Computed values

* hexagonal ZrO, +3.6% shear strain between [0001] and [1-100]: DFT-LDA computed band gap 0.0 eV
* Ba₉Te₂Se (No. 12): r2SCAN meta-GGA unit-cell parameter a 8.119 angstrom, cell length b 14.04 angstrom, c 12.41 angstrom, crystal density 3.774 g cm⁻³, avg. NN distance r_NN 3.673 angstrom, lattice angle β of the conventional cell 102.4 deg
* SiGe7O16 (P1): DFT (PBEsol) highest Gamma-point phonon wavenumber of the calculated cell 1068 cm⁻¹, formation energy referenced to the C2/c phases of SiO₂ and GeO₂ 3.696 meV/atom
* Ta₂VC₂ (No. 166): DFT-LDA mean atomic volume 12 Å3/atom
* YRh₂Sn (No. 139): HSE06 hybrid DFT mean atomic volume 18 Å3/atom
* ordered In₀.₅Ga₀.₅BAs₂ (No. 38), on the lattice of InGaB2P4: vdW-DF-C09 DOS near E_F (about ±0.2 eV) 0.020 states/eV per atom
* LiLuAg₂P₂ (No. 164): MACE-MPA-0 (machine-learned potential) G_Hill 37.88 GPa, polycrystalline Young's modulus (Hill) 99.97 GPa, elastic stiffness coefficient c11 160.9 GPa, elastic stiffness coefficient c12 76.46 GPa, elastic stiffness coefficient c13 52.31 GPa, elastic stiffness coefficient c33 151.2 GPa
* ordered ScSe₀.₅S₀.₅ (No. 166): RPA@r2SCAN formation enthalpy -1.9 eV atom⁻¹
* Sc₂AgP₂O (No. 12): DFT (PBEsol) DOS near E_F (about ±0.4 eV) 0.124 states/eV per atom, G_Hill 43.14 GPa, polycrystalline Young's modulus (Hill) 113.8 GPa, ν (Hill average) 0.319, isotropic aggregate V_P 5.773 km s⁻¹, polycrystalline transverse sound velocity 2.973 km s⁻¹
* B2NP (P-4m2), +3% biaxial strain in the (110) plane: evGW0@r2SCAN computed E_g^dir 2.402 eV
* In₄C₃ (No. 166): DFT-LDA DOS near E_F (about ±0.2 eV) 0.053 states/eV per atom
* ordered Ba₀.₅Ca₀.₅Pd₂Zn₂ (No. 65): DFT (PBEsol) formation enthalpy -0.5 eV atom⁻¹
* SbF₃ (No. 63): PET-MAD-S 1.6 (machine-learned potential) formation enthalpy -2.4 eV atom⁻¹; vs measured: SbF3 (Ama2): formation enthalpy = -909 kJ/mol (298 K)
* Rb₂NaIrCl₆ (No. 87): PET-MAD-S 1.6 (machine-learned potential) mean atomic volume 26 Å3/atom
* RuGaGe (No. 216): PET-OMat-S (machine-learned potential) isotropic aggregate V_P 4.246 km s⁻¹, polycrystalline transverse sound velocity 1.487 km s⁻¹, elastic Debye temperature θ_D 194.8 K
* HfZrV10 (C2/m): r2SCAN meta-GGA mean atomic volume 15 Å3/atom
* ZrVAs2 (P63mc): DFT (PBEsol) (remark: not the ground state) computed band gap 0.0 eV
* PtPdGeSi (No. 31): HSE06 hybrid DFT DOS near E_F (about ±0.2 eV) 0.233 states/eV per atom
* wurtzite BSb: optB88-vdW computed band gap 1.0 eV
* CoSF (No. 156): DD-RSH-CAM computed E_g^dir 4.646 eV
* Li₃Ga (No. 225), -3.6% biaxial strain in the (110) plane, other dimensions held: r2SCAN meta-GGA lowest zone-centre optic mode frequency (negative when imaginary) 216.8 cm⁻¹
* MgMnNi₄Au₂N₂ (No. 139): DFT (PBEsol) (remark: not the ground state) lowest zone-centre optic mode frequency (negative when imaginary) 60.09 cm⁻¹
* WMoSi (No. 59): SCAN computed band gap 0.0 eV
* TaCrIr₁₀ (No. 12): SevenNet-0 (machine-learned potential) G_Hill 62.60 GPa, polycrystalline Young's modulus (Hill) 176.0 GPa, ν (Hill average) 0.406, isotropic aggregate V_P 4.402 km s⁻¹, polycrystalline transverse sound velocity 1.754 km s⁻¹, elastic Debye temperature θ_D 241.8 K
* LaY₂In₃ (No. 123): r2SCAN meta-GGA elastic stiffness coefficient c33 74.91 GPa, elastic stiffness coefficient c44 45.55 GPa, ν (Hill average) 0.316
* Mo2GeSn (R-3m): rev-vdW-DF2 mean atomic volume 23 Å3/atom
* SnCd₄Se₅ (No. 82): DFT (PBEsol) mean atomic volume 30 Å3/atom
* WN (Pm-3m), +2% biaxial strain in the (001) plane: HSE06 hybrid DFT computed band gap 0.0 eV
* KNa₂As (No. 225): PBEsol+D3(BJ) average electron effective mass 0.10 m0
* ordered Mg₀.₂₅Cd₀.₂₅Zn₀.₅Se₀.₅S₀.₅ (No. 5), -0.75% biaxial strain in the (001) plane: HSE06 hybrid DFT (remark: without LO-TO splitting) highest-frequency Γ mode without LO–TO splitting 356 cm⁻¹
* In₂H₂I₃Br (No. 42): PET-OMat-S (machine-learned potential) mean atomic volume 34 Å3/atom
* Rb2YbCl4 (I4/mmm): PET-OMat-S (machine-learned potential) lowest zone-centre optic mode frequency (negative when imaginary) 35.07 cm⁻¹